Calculated properties

beta-CuPd, (110) surface, film 8.5 angstroms in thickness; EAM (force field) (remark: doubtful: this method may have relaxed the cell to another structure than the given one); surface energy 1.5 J/m²
rocksalt NbC, (001) surface, film 9.0 angstroms in thickness; PBEsol (remark: doubtful: it includes the strain energy of another functional's geometry); surface energy 1.6 J/m² [experiment: NbC (Fm-3m): mean surface energy = 2.35 J/m²]
Ni3Sn (P63/mmc), (0001) surface, 10.5 Å film; r2SCAN (remark: doubtful: it includes the strain energy of another functional's geometry); surface energy 1.5 J/m²
AlTa (R-3m), (11-20) surface, film 5.8 angstroms in thickness; PET-OMat-S (machine-learned potential); surface energy 1.8 J/m²